bare Cu2O(111), O atom (bonded to C; accepting an H bond from O) of intact adsorbed hexafluoroacetylacetone (enol), coverage 0.81 per nm² by r²SCAN ΔSCF on r²SCAN+rVV10 geometries (remark: its lab check passed, but had no case like this; another termination may be more stable; the surface is metastable, as it has a lower form; includes a rearrangement of the slab; at best metastable, as a reacted form is lower) → O 1s CLS in the initial-state approximation, relative to the substrate peak -0.68 eV
oxidation of the Si–H bond in SiH2(OH)-H by H2O2 in aqueous solution, 3 further explicit waters, etchant at 1 mol/L, multistep oxidation by ωB97M-V/SMD//B3LYP-D4 (remark: this method missed its lab check) → Gibbs free energy of the reactant complex relative to the separated reactants at 25 °C 23.2 kJ/mol, ΔGIM relative to the sum of the isolated reactants (adduct intermediate, T = 25 °C) 76.8 kJ/mol, TS2 free energy relative to the sum of the isolated reactants (H-O forms as Si-H and O-O break with H transfer, T = 25 °C) 116.4 kJ/mol, product-complex free energy at 25 °C, referenced to the free reactants -427.1 kJ/mol
the gas-phase protolysis Ir(Me-amd)(CO)2 + HCl → IrCl(CO)2 + HMe-amd, HMe-amd: N,N'-dimethylacetamidine, Me-amd: N,N'-dimethylacetamidinate by transition-state theory with Eckart tunneling on r²SCAN-D4//ωB97X-D3(BJ) (remark: the same calculation in ωB97M-V missed its lab check on rates; overstated, as the saddle lies below the reactants; the pair may be trapped as a complex) → log₁₀ of the rate coefficient in cm³ molecule⁻¹ s⁻¹ at 100 °C in the high-pressure limit -15.8, log₁₀ of the rate coefficient in cm³ molecule⁻¹ s⁻¹ at 200 °C in the high-pressure limit -14.1, log₁₀ of the rate coefficient in cm³ molecule⁻¹ s⁻¹ at 300 °C in the high-pressure limit -13.9, log₁₀ of the rate coefficient in cm³ molecule⁻¹ s⁻¹ at 400 °C in the high-pressure limit -13.8
diamond-cubic Ge in Fd-3m, P_Ge–C_Ge, net spin 1 μB at charge 0 and 0 μB at charge -1 by HISS (remark: the pair isn't bound at some charges) → mass-weighted atomic displacement between the relaxed 0 and -1 charge states 1.54 amu^½ Å, maximum atomic displacement between charge states 0 and -1 0.11 Å
monoclinic (P21/c) Hf0.5Zr0.5O2 with La on 6.25% of the cation sites and Ta on 6.25% of the cation sites, clamped to the polar phase's (001) plane at +2% biaxial strain, in its own lowest orientation, one quasi-random Hf14Zr14La2Ta2O64 cell by LDA (remark: not checked against measurements) → average clamped static dielectric constant 20.0, static permittivity normal to the film at fixed strain, with its long axis in the film's plane and its twofold axis in the film's plane 23.1, average high-frequency dielectric constant ε∞ 5.16, smallest principal value of εr^S (static) 16.5, intermediate principal component of the static permittivity tensor (clamped) 20.1, greatest principal value of the static relative permittivity tensor at zero strain change 23.3
(101)-oriented alpha-cristobalite SiO2 with 4.9 Q3 Si-OH surface sites per nm², band of the O-H stretch of OH bonded to Si (one mode per cell) at the reacting site after the step O-H* + SiMe3(OMe) → O-SiMe2(OMe)* + CH4, 1.6 nm² cell by PBEsol (remark: the product may have lower forms) → mean bond length ⟨r⟩ of the stretching bonds 0.977 Å
bare InN(10-10) surface, reaction N2H4(g) → N2H3* + H* (dissociative adsorption; N2H3 goes to the In atom and H to the N atom) at two top atoms that face each other across a trough (bare In and bare N), 1.61 nm² cell by r²SCAN+rVV10 → ZPE(TS) − ZPE(adsorbed state) -0.13 eV, ΔE_ZPE of the TS with respect to the separated reactants -0.07 eV, zero-point correction to E_ads before reaction 0.06 eV, zero-point correction to ΔE_rxn, from the separated reactants to the product 0.04 eV
monoclinic Ga2O3, Sn_Ga–Fe_Ga, charge +1, spin 5/2, on the Ga site with 6 O at a mean 2.00 Å and the Ga site with 6 O at a mean 2.00 Å, about C1 symmetry, nucleus: O with 2 Ga at 1.89 to 2.13 Å, 1 Sn at 2.09 Å and 1 Fe at 2.10 Å, 2.1 Å from the atom with the most spin by HSE06 → ¹⁷O Fermi contact term -9.06 MHz, ¹⁷O anisotropic HFCC A_aniso (A∥ = A_iso + 2A_aniso) -2.64 MHz, e²qQ/h for ¹⁷O -2.59 MHz, asymmetry parameter η 0.69, N↑ − N↓ in the atom's Voronoi cell 0.070 electrons, Ns↑ − Ns↓ in the atom's PAW sphere 0.005 electrons
VSi2 in P6222, free-standing 1.13 nm thick (10-10) film, 17 atomic layers, both faces Si-terminated and cut 0.64 Å above the next Si layer by RPBE on rescaled r²SCAN geometries (remark: functionals differ widely on its moments) → density of states at the Fermi level 0.673 states/(eV atom)
non-crystalline In–Ga–Zn oxide with [In]:[Ga]:[Zn] = 4:1:1, Zn atom (bonded to 4 O at 1.95 to 2.14 Å), defect-free, quenched sample 6 by LAK on r²SCAN geometries (remark: such values missed their lab check; a learned potential made the glass) → C_Q(⁶⁷Zn) 21.8 MHz
F⁻-induced Sc–O bond scission in the Sc2O3 model cluster Sc(OH)F(H2O)-OSc(OH)2(H2O) in water, 3 further explicit waters, etchant at 1 mol/L, a path on which the metal first binds the new group by ωB97M-V/C-PCM//B3LYP-D4 (remark: this method missed its lab check; includes the metal's uptake of water; the metal may hold too few waters; forms with a further bridge, which can be much lower, were left out) → activation free energy from the separated reactants to the first transition state (Sc–F bond formation) at 25 °C -70.8 kJ/mol, Gibbs energy at 25 °C of the second transition state, where the scandium–oxygen bond breaks, referenced to infinitely separated reactants -86.2 kJ/mol
NH3 on Rh(211) at an initial Cp coverage of 1.7 nm⁻², 1.78 nm² cell by rev-vdW-DF2 (remark: the search may have missed a lower arrangement of the layer) → shortest adsorbate-to-substrate N–Rh bond distance 2.15 Å, longest N-H bond length in the adsorbate 1.03 Å
water attack on the SiN_x model cluster Si(NH2)2(OH)-NHSiH3 in the aqueous phase with rupture of the Si–N bond, no further explicit waters, etchant at 1 mol/L, associative path by ωB97M-V/C-PCM//B3LYP-D4 (remark: this method missed its lab check) → Gibbs free energy of the reactant complex relative to the separated reactants at 25 °C 10.6 kJ/mol, ΔG at 25 °C from the separated reactants to the first transition state (Si–O bond formation with hydrogen transfer) 107.3 kJ/mol, ΔGIM relative to the sum of the isolated reactants (adduct intermediate, T = 25 °C) -6.3 kJ/mol, free energy of the second transition state (Si–N bond breaking and hydrogen transfer) with respect to the isolated reactants at 25 °C 100.1 kJ/mol, product-complex free energy at 25 °C, referenced to the free reactants -21.1 kJ/mol
amorphous HfO2 with 6.7 OH per nm², etch step *Hf + *OH + HF(g) + NH3(g) → *Hf-F + H2O(g) + NH3(g) (HF turning OH into H2O, with NH3 as the proton's relay), 1.19 nm² cell by r²SCAN+rVV10 (remark: one patch of a glass that a learned potential made; the saddle covers only a later part of the step) → Hf-F separation at the saddle point (bond formed in the reaction) 2.00 Å, N-H separation at the saddle point (bond formed in the reaction) 1.03 Å, O-H separation at the saddle point (bond formed in the reaction) 1.16 Å, r(F-H) at the TS, bond broken 1.78 Å, r(N-H) at the TS, bond broken 1.35 Å, O-Hf distance at the transition state, a bond that the reaction breaks, shorter of two 2.18 Å
c-CeO2(111) (fluorite, Fm-3m, free-standing slab, 5 cation layers), with 3 NH3 taken up on each face per 51 Å² cell by r²SCAN+rVV10 (remark: the same calculation in HSE06 missed its lab check; some molecules are loosely bound and turn easily; sensitive to the arrangement of H; the k-mesh can miss a band edge) → IE from the bulk valence band edge (two-face mean) 5.22 eV
clean TiN(100) after replacing N with 2 O at 11.2 nm⁻², recoil ejection of Ti from the surface, kick along the outward normal to the Ti atom, which has 5 Ti-O bonds to the surface and lies 0.44 Å below the highest atom, 0.71 nm² cell at 0 K, one trajectory after a recoil of 11.6 eV by r²SCAN molecular dynamics → magnetic moment from the spin density inside the Ti's atomic spheres at a simulation time of 8.05 fs 0.74 μ_B, magnetic moment from the spin density inside the Ti's atomic spheres at a simulation time of 16.75 fs 1.20 μ_B, magnetic moment from the spin density inside the Ti's atomic spheres at a simulation time of 24.8 fs 1.60 μ_B, magnetic moment from the spin density inside the Ti's atomic spheres at a simulation time of 36.21 fs 1.89 μ_B, magnetic moment from the spin density inside the Ti's atomic spheres at a simulation time of 50.79 fs 2.10 μ_B, magnetic moment from the spin density inside the Ti's atomic spheres at a simulation time of 67.63 fs 2.22 μ_B
cubic ScAl3 in Pm-3m, Ca diffusing by the vacancy mechanism, on Al's site, paired with a vacancy of Al by r2SCAN → net atomic charge of Ca from Bader analysis, lowest-energy state 1.14 e, magnetic moment of the calcium atom in the minimum-energy configuration 0 μ_B, relaxation volume in the lowest-energy state 14.2 Å3, shortest Ca–Al interatomic distance in the most stable configuration 2.80 Å, shortest Ca–Sc interatomic distance in the most stable configuration 2.85 Å
rearranged form of amorphous Al2O3 with F, one impact of a neutral 15 eV Ar atom, incident along the normal, aimed at a point 0.1 Å from the highest atom, which is F, on a line that passes 0.07 Å from F 1.3 Å above the top and 0.98 Å from Al at the top, slab at 0 K, at the moment of the greatest force on the projectile by PBEsol on r²SCAN geometries (remark: not checked against measurements; one trajectory, not a mean; a learned potential made the glass) → potential energy with respect to the substrate at rest and the projectile at infinite separation 5.83 eV
one Y atom on free-standing monolayer 1T-PtS2 with two S vacancies, one in each face and as close as they can be by HSE06+rVV10 on r²SCAN+rVV10 geometries (remark: the same calculation in r2SCAN+rVV10 missed its lab check; the empty opening is metastable) → saddle-point energy for permeation relative to the free atom -6.09 eV, energy difference between the penetration transition state and an adatom on the pristine sheet, positive if the transition state is higher -1.10 eV
non-crystalline In–Ga–Zn oxide with [In]:[Ga]:[Zn] = 5:1:6, defect-free, quenched sample 6 by LAK ΔSCF on r²SCAN geometries (remark: such values missed their lab check; a learned potential made the glass) → shift of the mean ΔBE (O 1s − In 3d) from its value in crystalline In2O3 -0.02 eV, offset of the mean oxygen 1s minus gallium 2p binding-energy difference from the crystalline beta-Ga2O3 value -0.39 eV, shift of the mean ΔBE (O 1s − Zn 2p) from its value in crystalline ZnO -0.38 eV
H2* on Al/Rh-terminated RhAl(110) precovered with 4.9 I*/nm², 1.01 nm² cell by RPBE//rev-vdW-DF2 (remark: the same calculation in rev-vdW-DF2 missed its lab check on clean surfaces) → adsorption energy E_ads (negative = bound) 0.07 eV
the reactant complex of the gas-phase abstraction Ru(CH3)Cp(CO)2 + NH2 → Ru(CH2)Cp(CO)2 + NH3, doublet by ωB97X-D3(BJ) → ΔS(298 K, 1 bar) relative to separated reactants -105.0 J/(mol K), Hirshfeld charge of the first reactant fragment -0.01 e, excess of spin-up over spin-down electrons on the first reactant's atoms 0.02
cubic diamond (C), O_C–Ge_C, charge -1, C1 symmetry, atom: the defect's O, with 1 C and 1 Ge as neighbours by r2SCAN → Einstein wavenumber ν̃_E in the stiffest direction with the remaining atoms held fixed 1109 cm⁻¹, middle principal Einstein frequency of the atom with the rest of the lattice held fixed 707 cm⁻¹, ν̃_E (softest axis, all other atoms fixed) 433 cm⁻¹
planar-constrained layered-hexagonal ZnO:S (S on 4.17% of anion sites), stress-free, Zn48O46S2 cell by r2SCAN (remark: not checked against measurements) → a-axis lattice constant 3.433 Å, c-axis lattice constant 4.554 Å
baddeleyite (ZrO2), As_O, on the O site with 3 Zr neighbours at a mean 2.09 Å, net spin 1 μB at charge +6 and 0 μB at charge +5, in a metastable form at charge +6 by HISS (remark: it has rearranged away from the named sites; one charge is never the lowest (negative U); an unsure charge correction; such values missed their lab check) → emission bandwidth at 0 K for electron capture by a center of charge +6 0.65 eV
In-Zn-O in the amorphous phase (In:Zn at. ratio 5:1), O atom (bonded to 3 In and 1 Zn; 2.96 Å from the defect) at an O vacancy holding one H (charge +1; as H on metal; the missing O was bonded to 1 In and 2 Zn; nearest metals Zn at 1.8 Å, Zn at 1.9 Å, In at 2.0 Å, In at 3.2 Å and In at 3.7 Å) by LAK on r²SCAN geometries (remark: such values missed their lab check; a learned potential made the glass) → ¹⁷O quadrupole coupling constant (C_Q) 1.80 MHz
non-crystalline In–Ga–Zn oxide with [In]:[Ga]:[Zn] = 1:3:2, 12 O atoms (those within 4 Å of the defect) at an O vacancy (charge +2; the missing O was bonded to 1 In, 1 Ga and 2 Zn; nearest metals Ga at 2.0 Å, Zn at 2.1 Å, Zn at 2.5 Å, In at 2.7 Å and Ga at 3.5 Å) by r2SCAN (remark: not checked against measurements; a learned potential made the glass; includes a lasting rearrangement of the glass; without the cell's charged background, about 0.2 eV higher per unit of positive charge) → average initial-state O 1s core-level binding energy shift relative to the same atoms in the defect-free structure 0.30 eV
surface reaction CH3C(O)O_ads → CH2C(O)O_ads + H_ads on single-crystal Pt(111) by rev-vdW-DF2 → breaking C-H bond distance at the TS 1.50 Å, magnitude of the TS imaginary frequency with the slab atoms held fixed 895 cm⁻¹, net QTAIM charge on the adsorbate in the transition state -0.43 e, change in forward activation energy on including zero-point energy -0.17 eV
amorphous InGaZnO4 quenched at 3 K/ps, O atom (bonded to 2 In and 1 Zn; 3.56 Å from the defect) at an O vacancy with one H 3.7 Å away (charge -1; as H on metal; the missing O was bonded to 1 In, 1 Ga and 2 Zn; the metals nearest to the vacant site are Ga at 1.2 Å, Ga at 1.7 Å, Ga at 2.8 Å, Zn at 3.0 Å and In at 3.3 Å) by HSE06 on r²SCAN geometries (remark: such values missed their lab check; a learned potential made the glass; it may ionize in a larger cell; metals trap two of the electrons, and in HSE06 such forms are almost never as stable as charge +1) → ¹⁷O quadrupole coupling constant (C_Q) 4.77 MHz
gas-phase dissociative ionization e⁻ + SnCl3(NMe2) → SnCl3⁺ + NMe2 + 2 e⁻ by CCSD(T)//ωB97X-D3(BJ) (remark: not checked against measurements) → reaction threshold energy from thermochemistry at 0 K 11.29 eV
vacant O site near the boundary between non-crystalline HfO2 and non-crystalline SiO2 (model 2), 0.6 Å into the amorphous SiO2 from interface 1, total charge 0, reaction: the O vacancy + H2 → 2 H on its cations by HSE06 (remark: one path at one site in one model; the bonds that change differ from those named; not checked against measurements) → forward barrier height 2.20 eV, reverse reaction barrier 2.57 eV, energy of reaction (final minus initial state) -0.37 eV
clean Ru(0001), Br atom (bonded to Si) of intact adsorbed SiBr4, coverage 0.99 per nm² by r²SCAN ΔSCF on r²SCAN+rVV10 geometries (remark: its lab check passed, but had no case like this; at best metastable, as a reacted form is lower; a charge-transfer final state, so the main line may lie higher) → binding energy of the Br 3d5/2 photoemission line (zero at the Fermi level, calibrated using one measured line) 70.00 eV